Relaxed structures from a DFT study of Ca on B's site at the coherent twin boundary on (111) in BAs (F-43m); a rotation twin

They can include metastable forms, forms that only their symmetry keeps from distorting, and reference structures, such as a clean host or a free molecule. Many lattices were held, and may come from another functional. Learned potentials proposed many of the starting structures, and made any amorphous part.

A periodic cell with the fault and a point defect at one site (144 As, 143 B and 1 Ca atoms, charge -1), relaxed in r2SCAN:
288
Lattice="10.1538 -5.8623 0 0 11.7246 0 0 0 33.2042" pbc="T T T"
As 3.328 -0.267 1.848
As 5.28 3.113 1.846
As 8.455 -2.921 2.045
As 0 0.003 2.04
As 6.752 0.009 2.029
As 10.141 -0.001 2.045
As 8.499 2.93 2.041
As 3.381 5.859 2.04
As 6.804 5.907 2.039
As 1.67 8.739 2.039
As 5.096 8.76 2.042
As 1.695 2.929 2.057
B 6.791 -3.896 2.729
B 10.142 -3.886 2.72
B 5.058 -1.026 2.691
B 8.45 -0.971 2.728
B 6.802 1.994 2.691
B 1.667 4.884 2.719
B 8.467 4.888 2.728
B 5.128 4.955 2.7
B 0 7.79 2.729
B 3.385 7.809 2.728
B 1.657 10.668 2.7
Ca 3.803 1.714 3.361
As 6.76 -3.9 4.813
As 10.135 -3.903 4.806
As 5.053 -0.978 4.808
As 8.451 -0.972 4.808
As 6.757 1.974 4.808
As 10.141 1.956 4.813
As 1.677 4.897 4.806
As 5.077 4.897 4.796
As 8.453 4.895 4.81
As 3.372 7.817 4.81
As 1.681 10.74 4.796
B 8.448 -4.878 5.515
B 10.145 -1.95 5.512
B 6.76 -1.944 5.507
B 8.447 0.978 5.507
B 6.759 3.922 5.513
B 10.139 3.912 5.508
B 1.678 6.845 5.515
B 5.065 6.849 5.508
B 3.367 9.771 5.513
B 1.597 0.935 5.574
B 5.119 0.952 5.614
B 3.373 4.011 5.574
As 3.33 1.984 5.827
As 6.762 -1.946 7.592
As 10.138 -1.946 7.591
As 8.451 0.977 7.592
As 6.757 3.918 7.593
As 10.13 3.911 7.593
As 8.439 6.839 7.596
As 1.681 6.857 7.596
As 5.061 6.857 7.593
As 3.369 9.774 7.593
As 1.6 0.939 7.663
As 5.12 0.951 7.675
As 3.371 4.005 7.663
B 5.071 -2.918 8.28
B 8.447 -2.932 8.281
B 3.363 -0.008 8.304
B 6.802 -0.02 8.341
B 10.147 0.011 8.281
B 1.666 2.945 8.3
B 8.447 2.929 8.28
B 5.072 2.952 8.304
B 10.082 5.835 8.348
B 3.371 5.937 8.348
B 6.747 5.874 8.284
B 1.67 8.805 8.284
As 5.069 -2.922 10.38
As 8.45 -2.929 10.379
As 3.37 0 10.391
As 6.778 -0.006 10.41
As 10.146 0.008 10.379
As 1.675 2.941 10.388
As 5.069 2.943 10.391
As 8.449 2.933 10.38
As 3.373 5.896 10.413
As 6.753 5.87 10.382
As 10.118 5.855 10.413
As 1.677 8.803 10.382
B 6.762 -1.956 11.09
B 10.14 -1.947 11.079
B 1.673 0.98 11.08
B 5.07 0.98 11.08
B 8.459 0.983 11.09
B 3.372 3.922 11.08
B 6.761 3.916 11.081
B 10.137 3.905 11.092
B 8.439 6.846 11.092
B 1.675 6.854 11.092
B 5.071 6.854 11.092
B 3.373 9.773 11.081
As 10.143 -1.948 13.145
As 1.682 0.982 13.145
As 5.069 0.982 13.145
As 3.375 3.915 13.145
As 6.763 3.914 13.145
As 3.376 9.773 13.145
As 8.447 -4.878 13.153
As 6.761 -1.954 13.152
As 8.458 0.984 13.152
As 10.144 3.907 13.153
As 1.679 6.848 13.153
As 5.072 6.849 13.153
B 6.761 -3.903 13.849
B 10.144 -3.903 13.835
B 5.069 -0.974 13.834
B 8.453 -0.972 13.837
B 3.376 1.959 13.833
B 6.762 1.959 13.834
B 10.145 1.959 13.849
B 1.682 4.891 13.835
B 5.069 4.891 13.834
B 8.453 4.89 13.838
B 3.376 7.821 13.838
B 1.684 10.751 13.834
As 6.763 -3.904 15.911
As 10.148 -3.904 15.903
As 1.687 -0.974 15.902
As 5.071 -0.974 15.902
As 8.456 -0.974 15.904
As 3.379 1.958 15.902
As 6.764 1.958 15.902
As 10.148 1.958 15.911
As 1.686 4.889 15.903
As 5.071 4.889 15.902
As 8.455 4.889 15.905
As 3.379 7.82 15.905
B 10.149 -5.859 16.591
B 5.071 -2.928 16.595
B 8.457 -2.928 16.594
B 3.379 0.003 16.591
B 6.763 0.003 16.591
B 10.148 0.002 16.594
B 1.687 2.934 16.591
B 5.071 2.934 16.591
B 8.455 2.935 16.594
B 3.379 5.865 16.591
B 6.764 5.865 16.594
B 1.687 8.797 16.594
As 10.151 -5.86 18.659
As 5.074 -2.929 18.661
As 8.459 -2.929 18.661
As 3.382 0.002 18.659
As 6.766 0.002 18.659
As 10.151 0.001 18.661
As 1.69 2.933 18.659
As 5.074 2.933 18.659
As 8.458 2.933 18.661
As 3.382 5.864 18.659
As 6.766 5.863 18.661
As 1.69 8.796 18.661
B 8.459 -4.884 19.348
B 3.382 -1.952 19.349
B 6.767 -1.952 19.348
B 10.152 -1.953 19.348
B 1.69 0.979 19.348
B 5.074 0.979 19.348
B 8.459 0.978 19.348
B 3.382 3.909 19.348
B 6.767 3.909 19.349
B 10.152 3.91 19.348
B 1.69 6.841 19.348
B 5.074 6.841 19.348
As 8.462 -4.885 21.415
As 3.386 -1.954 21.416
As 6.77 -1.954 21.416
As 1.693 0.977 21.415
As 5.077 0.977 21.416
As 8.462 0.977 21.416
As 0 3.908 21.415
As 3.385 3.908 21.415
As 6.77 3.908 21.416
As 1.693 6.839 21.415
As 5.077 6.839 21.416
As 0.001 9.771 21.416
B 6.77 -3.908 22.103
B 1.694 -0.977 22.103
B 5.078 -0.977 22.104
B 8.463 -0.977 22.103
B 0.001 1.955 22.103
B 3.386 1.954 22.104
B 6.77 1.954 22.104
B 1.692 4.884 22.103
B 5.078 4.884 22.103
B 8.462 4.885 22.103
B 0.001 7.816 22.103
B 3.385 7.816 22.103
As 6.773 -3.91 24.169
As 1.697 -0.979 24.169
As 5.081 -0.979 24.17
As 8.465 -0.979 24.169
As 0.004 1.954 24.168
As 3.388 1.952 24.171
As 6.773 1.953 24.17
As 1.695 4.883 24.168
As 5.081 4.883 24.168
As 8.466 4.885 24.169
As 0.004 7.815 24.169
As 3.388 7.814 24.169
B 5.081 -2.934 24.858
B 8.465 -2.933 24.859
B 0.007 0 24.854
B 3.389 -0.002 24.86
B 6.774 -0.002 24.858
B 1.696 2.929 24.859
B 5.081 2.929 24.86
B 8.466 2.93 24.858
B 0.003 5.86 24.859
B 3.388 5.857 24.854
B 6.773 5.861 24.858
B 1.696 8.791 24.858
As 8.467 -2.934 26.95
As 0.012 0 26.939
As 6.777 -0.004 26.946
As 1.698 2.928 26.95
As 8.471 2.929 26.947
As 0.005 5.858 26.95
As 3.39 5.852 26.939
As 6.778 5.859 26.948
As 1.699 8.787 26.948
As 5.083 8.786 26.947
As 3.392 -0.004 26.951
As 5.084 2.927 26.95
B 6.777 -3.912 27.644
B 1.699 -0.981 27.64
B 5.086 -0.983 27.639
B 8.467 -0.98 27.644
B 6.779 1.949 27.639
B 0.007 1.952 27.641
B 3.391 1.951 27.645
B 1.698 4.881 27.641
B 5.084 4.882 27.64
B 8.48 4.888 27.628
B 0.007 7.812 27.644
B 3.391 7.799 27.628
As 6.778 -3.913 29.712
As 5.086 -0.988 29.702
As 8.469 -0.982 29.712
As 3.392 1.95 29.713
As 0.008 1.952 29.708
As 6.783 1.951 29.702
As 1.697 4.878 29.708
As 5.09 4.879 29.705
As 8.487 4.891 29.686
As 0.008 7.811 29.712
As 3.392 7.791 29.686
As 1.704 10.738 29.705
B 8.474 -4.886 30.397
B 6.777 -1.959 30.401
B 1.696 0.972 30.398
B 5.09 0.969 30.39
B 8.47 0.972 30.401
B 0.005 3.905 30.4
B 3.391 3.907 30.398
B 6.809 3.919 30.354
B 1.699 6.829 30.397
B 5.086 6.83 30.397
B 3.395 9.731 30.355
B 0.012 9.767 30.396
As 6.813 3.922 32.405
As 3.394 9.724 32.406
As 8.474 -4.884 32.472
As 6.777 -1.959 32.475
As 1.698 0.972 32.468
As 5.083 0.973 32.456
As 8.469 0.972 32.475
As 0.015 3.899 32.474
As 3.391 3.905 32.468
As 1.696 6.827 32.472
As 5.087 6.83 32.472
As 0.012 9.765 32.472
B 3.385 -0.069 33.054
B 5.136 2.965 33.052
B 8.471 -2.93 33.169
B 0.008 -0.005 33.166
B 6.771 -0.001 33.158
B 1.698 2.927 33.187
B 8.475 2.929 33.159
B 0.003 5.852 33.169
B 3.392 5.857 33.165
B 6.786 5.863 33.156
B 1.7 8.777 33.156
B 5.086 8.782 33.159

A periodic cell with the fault and a point defect at one site (144 As, 143 B and 1 Ca atoms, charge -1), relaxed in r2SCAN:
288
Lattice="10.1538 -5.8623 0 0 11.7246 0 0 0 33.2042" pbc="T T T"
As 0.833 3.432 1.644
As 3.416 -0.142 1.987
As 0.008 -0.004 2.044
As 5.17 2.968 2.004
As 3.393 5.858 2.046
As 8.349 -2.934 2.056
As 6.755 0.008 2.053
As 10.102 0.098 2.058
As 8.462 2.958 2.054
As 6.773 5.885 2.053
As 1.668 8.775 2.053
As 5.058 8.769 2.054
B 10.051 -3.917 2.74
B 5.091 -1.022 2.737
B 8.438 -0.962 2.745
B 6.794 1.968 2.736
B 10.126 2.012 2.75
B 5.116 4.893 2.725
B 8.457 4.902 2.739
B 1.655 4.977 2.744
B 3.366 7.812 2.738
B 6.708 7.804 2.749
B 1.707 10.706 2.722
Ca 2.736 2.262 2.793
As 1.716 -0.981 4.818
As 5.097 -0.992 4.826
As 8.464 -0.977 4.821
As 6.792 1.946 4.826
As 0.025 1.953 4.827
As 1.709 4.866 4.828
As 5.093 4.872 4.819
As 8.478 4.879 4.818
As 0.014 7.819 4.825
As 3.399 7.807 4.818
As 6.776 7.805 4.825
As 3.495 1.902 5.181
B 3.402 -1.963 5.516
B 6.782 -1.968 5.521
B 8.481 0.976 5.521
B 0.006 3.907 5.514
B 6.786 3.901 5.517
B 1.711 6.833 5.514
B 5.089 6.825 5.521
B 8.479 6.828 5.514
B 0.021 9.771 5.52
B 5.178 0.921 5.624
B 1.717 0.957 5.586
B 3.417 3.908 5.591
As 3.4 -1.962 7.592
As 6.789 -1.964 7.599
As 1.682 0.953 7.632
As 8.481 0.967 7.598
As 0.014 3.902 7.591
As 3.402 3.935 7.635
As 6.785 3.901 7.592
As 1.71 6.834 7.593
As 5.087 6.833 7.596
As 8.477 6.829 7.593
As 0.012 9.768 7.595
As 5.145 0.939 7.658
B 5.094 -2.938 8.286
B 8.478 -2.943 8.285
B 3.405 -0.012 8.296
B 6.818 -0.026 8.339
B 1.706 2.926 8.291
B 5.099 2.922 8.296
B 8.478 2.923 8.286
B 10.152 5.846 8.32
B 0.02 5.857 8.285
B 3.4 5.876 8.322
B 6.781 5.857 8.283
B 1.705 8.789 8.283
As 5.092 -2.936 10.381
As 8.477 -2.941 10.38
As 3.399 -0.009 10.386
As 6.8 -0.016 10.409
As 1.704 2.926 10.383
As 5.094 2.926 10.386
As 8.475 2.923 10.381
As 0.017 5.856 10.38
As 3.398 5.869 10.399
As 6.781 5.857 10.379
As 1.704 8.788 10.379
As 0.003 11.713 10.397
B 3.397 -1.962 11.078
B 6.786 -1.968 11.088
B 1.703 0.969 11.078
B 5.095 0.968 11.081
B 8.483 0.971 11.088
B 0.013 3.902 11.077
B 3.398 3.905 11.079
B 6.784 3.903 11.078
B 1.703 6.838 11.084
B 5.093 6.837 11.084
B 8.47 6.833 11.084
B 0.011 9.76 11.083
As 8.469 -4.889 13.147
As 3.395 -1.96 13.143
As 6.781 -1.964 13.149
As 1.703 0.972 13.143
As 5.088 0.972 13.144
As 8.477 0.974 13.149
As 0.01 3.904 13.142
As 3.395 3.904 13.143
As 6.781 3.904 13.143
As 1.701 6.837 13.147
As 5.09 6.836 13.147
As 0.01 9.763 13.147
B 6.779 -3.914 13.842
B 1.702 -0.982 13.832
B 5.087 -0.983 13.833
B 8.472 -0.982 13.834
B 0.009 1.949 13.832
B 3.395 1.949 13.832
B 6.78 1.95 13.833
B 1.702 4.881 13.832
B 5.087 4.881 13.832
B 8.471 4.88 13.834
B 0.011 7.812 13.842
B 3.395 7.812 13.834
As 6.777 -3.912 15.905
As 1.7 -0.98 15.9
As 5.084 -0.981 15.9
As 8.47 -0.981 15.902
As 0.007 1.951 15.9
As 3.392 1.951 15.9
As 6.777 1.951 15.9
As 1.7 4.882 15.9
As 5.084 4.882 15.9
As 8.469 4.882 15.901
As 0.008 7.813 15.906
As 3.392 7.813 15.901
B 5.084 -2.934 16.591
B 8.469 -2.935 16.591
B 0.007 -0.003 16.589
B 3.391 -0.003 16.589
B 6.776 -0.003 16.589
B 1.699 2.928 16.589
B 5.083 2.928 16.589
B 8.468 2.928 16.591
B 0.007 5.859 16.591
B 3.391 5.859 16.589
B 6.776 5.858 16.591
B 1.7 8.791 16.591
As 5.08 -2.933 18.658
As 8.466 -2.933 18.659
As 0.004 -0.002 18.657
As 3.388 -0.002 18.657
As 6.773 -0.002 18.658
As 1.696 2.929 18.658
As 5.08 2.929 18.657
As 8.465 2.929 18.658
As 0.004 5.86 18.659
As 3.388 5.86 18.658
As 6.773 5.86 18.658
As 1.697 8.792 18.658
B 8.464 -4.887 19.347
B 3.388 -1.955 19.346
B 6.772 -1.956 19.347
B 1.695 0.975 19.346
B 5.08 0.975 19.346
B 8.465 0.975 19.347
B 0.003 3.906 19.347
B 3.387 3.906 19.346
B 6.772 3.906 19.346
B 1.696 6.838 19.347
B 5.08 6.838 19.347
B 0.003 9.769 19.346
As 8.462 -4.886 21.415
As 3.385 -1.955 21.413
As 6.77 -1.954 21.415
As 1.693 0.977 21.415
As 5.077 0.977 21.414
As 8.462 0.977 21.415
As 0.001 3.908 21.415
As 3.385 3.908 21.415
As 6.77 3.908 21.413
As 1.693 6.839 21.415
As 5.078 6.839 21.414
As 0.001 9.77 21.414
B 6.769 -3.909 22.102
B 1.693 -0.978 22.102
B 5.075 -0.978 22.101
B 8.461 -0.977 22.103
B 0 1.954 22.103
B 3.384 1.954 22.103
B 6.769 1.955 22.101
B 1.692 4.885 22.103
B 5.078 4.884 22.102
B 8.461 4.884 22.102
B 0 7.816 22.102
B 3.385 7.817 22.102
As 6.767 -3.907 24.169
As 10.152 -3.907 24.169
As 1.69 -0.977 24.168
As 5.072 -0.976 24.167
As 8.458 -0.975 24.17
As 3.382 1.955 24.171
As 6.766 1.957 24.167
As 10.151 1.955 24.169
As 1.69 4.886 24.169
As 5.075 4.886 24.168
As 8.459 4.886 24.169
As 3.383 7.817 24.169
B 5.074 -2.93 24.859
B 8.458 -2.931 24.858
B 3.381 0.001 24.86
B 6.761 0.004 24.852
B 10.151 0.002 24.858
B 1.689 2.932 24.86
B 5.073 2.933 24.86
B 8.458 2.932 24.859
B 3.383 5.863 24.854
B 6.767 5.864 24.859
B 10.152 5.862 24.855
B 1.689 8.794 24.859
As 8.453 -2.928 26.948
As 6.754 0.008 26.936
As 10.146 0.004 26.948
As 3.381 5.863 26.941
As 6.765 5.865 26.95
As 10.15 5.862 26.942
As 1.687 8.793 26.95
As 5.07 8.795 26.95
As 3.377 0.002 26.952
As 1.687 2.933 26.951
As 5.07 2.935 26.952
As 8.456 2.934 26.95
B 10.147 -3.911 27.637
B 5.069 -0.974 27.642
B 8.439 -0.965 27.622
B 3.379 1.956 27.649
B 6.761 1.958 27.642
B 10.147 1.957 27.645
B 1.69 4.891 27.637
B 5.072 4.89 27.642
B 8.461 4.89 27.638
B 3.379 7.812 27.636
B 6.762 7.819 27.645
B 1.685 10.748 27.642
As 10.142 -3.905 29.699
As 5.063 -0.975 29.709
As 8.429 -0.96 29.677
As 3.378 1.956 29.719
As 6.759 1.962 29.71
As 10.145 1.958 29.715
As 1.681 4.891 29.699
As 5.072 4.89 29.709
As 8.461 4.892 29.703
As 3.377 7.809 29.7
As 6.76 7.82 29.715
As 1.684 10.746 29.709
B 10.11 -1.931 30.315
B 8.455 -4.881 30.4
B 6.753 -1.948 30.396
B 1.683 0.976 30.4
B 5.072 0.979 30.409
B 8.447 0.986 30.397
B 3.378 3.915 30.4
B 6.775 3.922 30.386
B 10.147 3.912 30.405
B 1.684 6.84 30.399
B 5.069 6.84 30.405
B 3.375 9.753 30.382
As 10.104 -1.927 32.363
As 3.376 9.751 32.445
As 6.748 -1.95 32.473
As 1.695 0.963 32.474
As 5.072 0.979 32.483
As 8.446 0.992 32.473
As 3.395 3.91 32.474
As 6.776 3.921 32.451
As 10.148 3.913 32.482
As 1.681 6.845 32.475
As 5.069 6.838 32.482
As 8.449 6.844 32.475
B 1.667 2.944 33.044
B 3.389 -0.051 33.141
B 10.147 -5.855 33.17
B 8.432 -2.928 33.152
B 6.762 0.003 33.175
B 10.135 0.023 33.153
B 8.454 2.945 33.172
B 5.114 2.95 33.151
B 3.373 5.862 33.171
B 6.764 5.865 33.173
B 1.685 8.794 33.172
B 5.062 8.789 33.171

A periodic cell with the fault and a point defect at one site (144 As, 143 B and 1 Ca atoms, charge -1), relaxed in r2SCAN:
288
Lattice="10.1538 -5.8623 0 0 11.7246 0 0 0 33.2042" pbc="T T T"
B 5.048 2.914 0.009
As 3.497 -0.42 1.806
As 1.387 3.237 1.806
As 8.395 -2.937 2.036
As 0.008 0.004 2.017
As 6.769 0.003 2.045
As 10.103 0.06 2.049
As 3.388 5.859 2.045
As 1.655 8.738 2.036
As 5.105 8.719 2.049
As 4.938 2.85 2.101
As 8.428 2.941 2.052
As 6.761 5.827 2.052
B 10.089 -3.84 2.68
B 5.156 -1.085 2.725
B 8.451 -0.976 2.733
B 6.721 1.973 2.732
B 10.098 1.974 2.733
B 5.07 4.833 2.732
B 8.465 4.887 2.734
B 1.639 5.007 2.725
B 3.381 7.806 2.733
B 6.759 7.757 2.733
B 1.719 10.656 2.679
Ca 2.515 1.451 3.109
As 6.793 -3.903 4.814
As 1.741 -0.969 4.817
As 5.104 -0.967 4.817
As 8.477 -0.959 4.814
As 0.031 1.991 4.817
As 6.796 1.964 4.821
As 1.714 4.903 4.817
As 5.099 4.902 4.821
As 8.484 4.898 4.811
As 0.018 7.833 4.814
As 3.408 7.82 4.814
As 3.529 2.037 5.299
B 8.495 -4.876 5.506
B 3.422 -1.952 5.515
B 6.794 -1.945 5.514
B 8.486 0.996 5.517
B 0.021 3.938 5.515
B 6.791 3.92 5.515
B 1.713 6.855 5.514
B 5.106 6.85 5.517
B 0.025 9.794 5.506
B 1.741 1.005 5.621
B 5.186 0.956 5.628
B 3.421 4.012 5.628
As 8.491 -4.874 7.589
As 3.413 -1.942 7.592
As 6.801 -1.943 7.595
As 1.698 0.98 7.647
As 8.491 0.987 7.597
As 0.025 3.926 7.592
As 6.795 3.923 7.59
As 1.718 6.86 7.595
As 5.1 6.859 7.597
As 0.025 9.79 7.589
As 5.159 0.958 7.664
As 3.41 3.988 7.664
B 5.108 -2.915 8.287
B 8.489 -2.922 8.282
B 0.009 0.005 8.319
B 3.421 0.007 8.3
B 6.832 -0.008 8.344
B 5.108 2.949 8.3
B 8.488 2.943 8.281
B 1.717 2.958 8.3
B 0.03 5.881 8.287
B 3.409 5.92 8.344
B 6.793 5.879 8.281
B 1.714 8.812 8.282
As 5.102 -2.916 10.382
As 8.485 -2.922 10.379
As 0.011 0.006 10.397
As 3.408 0.009 10.389
As 6.811 0.001 10.412
As 1.712 2.947 10.389
As 5.102 2.946 10.389
As 8.484 2.942 10.378
As 0.026 5.876 10.382
As 3.407 5.898 10.412
As 6.79 5.876 10.378
As 1.711 8.809 10.379
B 8.478 -4.874 11.084
B 6.795 -1.95 11.09
B 3.405 -1.944 11.079
B 1.711 0.987 11.079
B 5.104 0.986 11.082
B 8.492 0.99 11.089
B 0.019 3.921 11.079
B 3.406 3.927 11.082
B 6.793 3.922 11.078
B 1.709 6.859 11.09
B 5.104 6.859 11.089
B 0.018 9.778 11.083
As 8.475 -4.875 13.147
As 3.401 -1.946 13.144
As 1.708 0.986 13.144
As 5.094 0.986 13.145
As 0.015 3.918 13.144
As 3.401 3.919 13.145
As 6.787 3.919 13.143
As 0.015 9.777 13.147
As 6.787 -1.95 13.151
As 8.483 0.989 13.151
As 1.705 6.853 13.151
As 5.098 6.852 13.151
B 6.786 -3.9 13.844
B 1.707 -0.969 13.832
B 5.092 -0.97 13.833
B 8.477 -0.968 13.836
B 0.015 1.963 13.833
B 3.4 1.963 13.833
B 6.786 1.964 13.833
B 1.706 4.895 13.833
B 5.093 4.895 13.833
B 8.477 4.894 13.834
B 0.015 7.827 13.844
B 3.4 7.826 13.836
As 6.781 -3.902 15.907
As 1.703 -0.971 15.9
As 5.087 -0.971 15.901
As 8.472 -0.971 15.903
As 0.01 1.961 15.901
As 3.395 1.961 15.9
As 6.78 1.961 15.901
As 1.702 4.892 15.901
As 5.088 4.892 15.901
As 8.472 4.892 15.902
As 0.011 7.824 15.907
As 3.395 7.823 15.903
B 5.086 -2.925 16.592
B 8.472 -2.925 16.592
B 0.009 0.006 16.589
B 3.394 0.006 16.589
B 6.778 0.006 16.59
B 1.702 2.937 16.589
B 5.086 2.937 16.59
B 8.47 2.937 16.592
B 0.01 5.868 16.592
B 3.394 5.868 16.59
B 6.779 5.867 16.592
B 1.702 8.8 16.592
As 5.081 -2.928 18.659
As 8.466 -2.928 18.659
As 0.004 0.003 18.657
As 3.388 0.003 18.657
As 6.773 0.003 18.657
As 1.696 2.934 18.657
As 5.081 2.934 18.657
As 8.465 2.934 18.658
As 0.004 5.865 18.659
As 3.389 5.865 18.657
As 6.773 5.865 18.658
As 1.697 8.797 18.659
B 8.465 -4.883 19.346
B 3.387 -1.952 19.347
B 6.772 -1.952 19.346
B 1.695 0.979 19.346
B 5.079 0.979 19.346
B 8.464 0.979 19.346
B 0.003 3.91 19.347
B 3.387 3.91 19.346
B 6.772 3.91 19.346
B 1.695 6.842 19.346
B 5.08 6.841 19.346
B 0.003 9.773 19.346
As 6.767 -1.955 21.414
As 10.151 -1.955 21.413
As 1.69 0.976 21.414
As 5.075 0.976 21.413
As 8.459 0.976 21.413
As 3.383 3.907 21.413
As 6.767 3.908 21.412
As 10.152 3.908 21.414
As 1.69 6.838 21.414
As 5.075 6.838 21.413
As 8.46 6.838 21.414
As 3.382 9.77 21.413
B 10.151 -3.91 22.102
B 5.072 -0.979 22.1
B 8.458 -0.978 22.101
B 3.381 1.953 22.102
B 6.766 1.954 22.1
B 10.151 1.953 22.101
B 1.688 4.883 22.1
B 5.075 4.883 22.1
B 8.458 4.884 22.101
B 3.381 7.815 22.101
B 6.766 7.815 22.101
B 1.689 10.746 22.102
As 10.146 -3.913 24.168
As 5.067 -0.981 24.166
As 8.453 -0.98 24.167
As 3.377 1.95 24.169
As 6.761 1.952 24.166
As 10.146 1.95 24.167
As 1.684 4.879 24.166
As 5.071 4.88 24.166
As 8.453 4.881 24.167
As 3.377 7.811 24.167
As 6.762 7.812 24.167
As 1.684 10.743 24.168
B 6.757 -0.002 24.85
B 3.377 5.853 24.85
B 8.452 -2.936 24.856
B 3.375 -0.005 24.858
B 10.145 -0.004 24.855
B 1.683 2.925 24.858
B 5.068 2.926 24.858
B 8.453 2.927 24.857
B 6.761 5.857 24.857
B 10.144 5.857 24.856
B 1.683 8.788 24.856
B 5.069 8.788 24.855
As 8.445 -2.937 26.946
As 3.369 -0.008 26.949
As 6.748 -0.003 26.935
As 10.138 -0.007 26.945
As 1.678 2.922 26.949
As 5.064 2.924 26.948
As 8.448 2.924 26.948
As 3.372 5.845 26.935
As 6.757 5.854 26.948
As 10.138 5.853 26.945
As 1.679 8.782 26.946
As 5.063 8.782 26.945
B 10.137 -3.919 27.637
B 5.063 -0.986 27.636
B 8.434 -0.976 27.622
B 3.371 1.946 27.644
B 6.756 1.947 27.639
B 10.14 1.946 27.642
B 1.678 4.877 27.636
B 5.065 4.877 27.639
B 8.447 4.877 27.644
B 3.371 7.791 27.622
B 6.755 7.808 27.642
B 1.675 10.738 27.637
As 10.13 -3.917 29.702
As 5.055 -0.993 29.7
As 8.422 -0.974 29.679
As 3.37 1.945 29.713
As 6.751 1.947 29.707
As 10.136 1.943 29.711
As 1.668 4.873 29.7
As 5.062 4.873 29.707
As 8.442 4.873 29.713
As 3.368 7.78 29.679
As 6.752 7.806 29.711
As 1.674 10.731 29.702
B 10.098 -1.945 30.341
B 3.365 9.717 30.341
B 6.746 -1.962 30.393
B 1.673 0.965 30.392
B 5.065 0.965 30.396
B 8.44 0.972 30.396
B 3.369 3.904 30.396
B 6.751 3.897 30.406
B 10.135 3.897 30.4
B 1.674 6.823 30.393
B 5.062 6.823 30.397
B 8.443 6.828 30.4
As 10.093 -1.94 32.389
As 3.367 9.71 32.389
As 6.746 -1.964 32.469
As 1.682 0.971 32.462
As 5.066 0.969 32.467
As 8.44 0.975 32.474
As 3.372 3.901 32.467
As 6.733 3.886 32.485
As 10.133 3.896 32.475
As 1.673 6.823 32.469
As 5.065 6.82 32.474
As 8.441 6.826 32.475
B 3.388 -0.085 33.036
B 1.62 2.975 33.036
B 10.145 5.857 33.149
B 8.436 -2.939 33.152
B 6.754 -0.01 33.168
B 10.128 -0.002 33.158
B 8.436 2.929 33.174
B 6.755 5.839 33.174
B 3.369 5.853 33.168
B 1.673 8.774 33.152
B 5.063 8.77 33.158
